First-principles data

## orthorhombic OPdRb2Se (Imm2)
HSE06 results
lowest optical phonon at the zone centre (negative if imaginary): 46.40 cm⁻¹

## tetragonal Cs4TlCl5 (cesium thallium chloride) (I4)
r²SCAN results
mean electronic relative permittivity: 2.559
long-wavelength refractive index (mean over directions): 1.600
birefringence (extraordinary less ordinary index): -0.001

## cubic intermetallic Sr2Au (Fm-3m)
r²SCAN results
volume: 37.0 Å³/atom

## monoclinic AsCu3Se2Te2 (C2), uniaxial strain ε = +3% along [001]
TASK results
calculated band gap: 0.00 eV